Simulation summary

| formula | space group | case | functional | result |
|---|---|---|---|---|
| PbFCl-type BaFI | - | uniaxial strain ε = -0.75% along [110] | GGA-PBEsol | E_strained − E_unstrained 0.266 meV atom⁻¹; uniaxial stress (+ tensile, − compressive) -0.371 GPa |
| SiGe | Pmna | biaxially strained by -3% in the (001) plane | DFT-LDA | E_strained − E_unstrained 19.60 meV atom⁻¹; mean in-plane stress σ∥ (positive = tensile) -5.066 GPa |
| InAlAsSb | R3m | uniaxial strain ε = -0.5% along [0001] | GGA-PBE | E_strained − E_unstrained 0.198 meV atom⁻¹; uniaxial stress (+ tensile, − compressive) -0.420 GPa |
| Sn3GeSi2N8 | Pm | biaxially strained by +0.75% in the (100) plane | GGA-PBEsol | E_strained − E_unstrained 1.188 meV atom⁻¹; mean in-plane stress σ∥ (positive = tensile) 2.030 GPa |
| Mg2Zn3O5 | I-4m2 | -0.75% uniaxial strain along [001] | GGA-PBEsol | E_strained − E_unstrained 0.121 meV atom⁻¹; uniaxial stress (+ tensile, − compressive) -0.393 GPa |
| ScGaO3 | Cm | biaxially strained by -1.6% in the (010) plane | GGA-PBE | E_strained − E_unstrained 5.846 meV atom⁻¹; mean in-plane stress σ∥ (positive = tensile) -5.106 GPa |
| MgZn6O7 | Imm2 | biaxially strained by +1% in the (001) plane | rigid-ion Morse (force field) | E_strained − E_unstrained 0.533 meV atom⁻¹; mean in-plane stress σ∥ (positive = tensile) 0.704 GPa |
| SrPbTi2O6 | I4mm | uniaxial strain ε = -1.5% along [001] | GGA-PBEsol | E_strained − E_unstrained 0.903 meV atom⁻¹; uniaxial stress (+ tensile, − compressive) -1.601 GPa |